Calculated properties

PW91 gives rock-salt zirconium nitride(001) (11.4 Å film) an average DOS within approximately ±0.2 eV of the Fermi level of 0.343 states/eV per atom. DFT (PBEsol) gives NiCoSi4 in Pmmn, #59 a lattice constant a of 3.767 Å, a lattice constant b of 5.341 Å and a lattice parameter c of 7.545 Å. PBE0@PBE predicts that AlGaInN3(001) in P2_1, #4 (9.8 Å film) has an ionisation energy of 7.3 eV. DFT (PBE) predicts that a neutral vacancy on the Mo sublattice (site 1 of 2) in CrMo3N4 in P-6m2, #187 (32-atom cell, from the pure elements) (remark: doubtful: it includes the strain energy of another functional's geometry) has a defect formation energy of 0.9 eV. DFT (r2SCAN) gives Zr2Se3S in P2_1, #4 a volumetric mass density of 5.481 g/cm3, a mean nearest-neighbour distance of 2.658 Å, a lattice constant a of 6.349 Å, a lattice constant b of 6.658 Å, a lattice parameter c of 6.548 Å and a β angle of the conventional unit cell of 98.87 °. DFT (PBEsol) predicts that rock-salt potassium fluoride(001) (5.3 Å film) has a mean nearest-neighbour distance of 2.594 Å, a film thickness (nucleus to nucleus) of 2.639 Å and a smallest interatomic separation of 2.594 Å. DFT (PBEsol) gives neutral Cu in an interstitial position in AlGaInSb3 in Cm, #8 (36-atom cell, from the pure elements) a defect formation energy of 1.5 eV. WC predicts that MoW2Si6(001) in C222, #21 (19.9 Å film) has a vacuum work function of 4.4 eV. PET-OMAD-S (machine-learned potential) predicts that a sheet of ZrTiSe4 in P2/m (1 layer) (remark: doubtful: it includes the strain energy of another functional's geometry) has a heat of formation of -1.2 eV atom⁻¹. DFT (PBE) gives InAlCu2F8 in Immm, #71 a heat of formation of -2.2 eV atom⁻¹. r2SCAN+D3(BJ) predicts that a neutral Se vacancy (site 3 of 6) in HfTaSe3Te in Pm (24-atom cell) has an average DOS within approximately ±0.4 eV of the Fermi level of 0.357 states/eV per atom. DFT-LDA gives a two-dimensional (2D) nanosheet of MoSeTe in P6_3mc, #186 (1 layer) a cleaving energy of 0.3 J m⁻². PET-MAD-S 1.6 (machine-learned potential) gives AlZr2 in I4/mcm, #140 a volume per atom of 21 Å³ per atom. DFT (r2SCAN) gives Pd in Fm-3m (remark: doubtful) an average DOS within approximately ±0.4 eV of the Fermi level of 1.577 states/eV per atom. DFT (PBEsol) gives a Zn atom occupying an In lattice site in CuPt-ordered GaInSb2 in R3m, #160 (under -1.5% of biaxial strain in the (0001) plane ({111} on the underlying cubic axes), 14.3% Zn) a lattice constant a of 4.400 Å, a lattice parameter c of 22.00 Å, an avg. dopant–NN distance (4 neighbors) of 2.597 Å and a change in average atomic volume of -0.589 %. DFT (PBEsol) gives a Pb atom occupying an In lattice site (site 1 of 2) in GaAlIn2S6 in R3, #146 (1 in 6) (remark: doubtful) a net spin magnetic moment per cell of 0.250 μB and a maximum site-projected spin moment of 0.034 μB.